| Compound | Space group | Functional | Density of electronic states at ε_F [per eV per atom] |
|---|---|---|---|
| Y3C2Bi | No. 194 | DFT (r2SCAN) | 0.61 |
| FeTa2S5 | Cmcm | r2SCAN+rVV10 | 0.098 |
| VMnNi6 | P4/mmm | DFT (r2SCAN) | 0.61 |
| Cr5Ir6Ga | No. 71 | DFT (r2SCAN) | 0.87 |
| HfTi2As | No. 63 | DFT (r2SCAN) | 0.59 |
| SmPd2Si2 | No. 139 | DFT (r2SCAN) | 0.41 |
| BaSrZn2In2 | No. 164 | DFT (r2SCAN) | 0.37 |
| Sr2Pd12Ge7 | No. 174 | DFT (r2SCAN) | 0.48 |
| LaPtAuSn2 | No. 129 | DFT (r2SCAN) | 0.35 |
| ScMgIn | P63/mmc | DFT (r2SCAN) | 0.67 |
| Ni3VSeS3 | No. 160 | DFT (r2SCAN) | 0.32 |
| La7Fe4C9 | C2/m | DFT (r2SCAN) | 0.22 |
| Ni2VTeSe2 | No. 11 | r2SCAN+rVV10 | 0.44 |
| RuIrCuSi | No. 216 | DFT (r2SCAN) | 1.06 |
| ZrTi4Pd5 | No. 123 | DFT (r2SCAN) | 0.81 |
| Ba3Ag2Al4 | C2/m | DFT (r2SCAN) | 0.65 |